GGA-PBEsol run on tetragonal Mo2Ru4Si3Ti3 (space group I4/mmm) finished: atomic volume = 13.6 Å3/atom
GGA-PBEsol run on tetragonal Al2Se5 (space group I4/m), (001) plane strained biaxially by -0.5% finished: atomic volume = 23.4 Å3/atom
r²SCAN run on trigonal CaO6PtW (space group P312) finished: atomic volume = 13.0 Å3/atom
PET-MAD-S 1.6 (machine-learned potential) run on trigonal AsGa2InN2 (space group P3m1) finished: atomic volume = 16.2 Å3/atom